Within MS2, AsRhTh in P4̄3m is found to have a formation energy from the elements of -0.5 eV/atom.
CuCd2InSe4 in I-42m was studied in MS0, where its formation energy from the elements equals -0.5 eV/atom.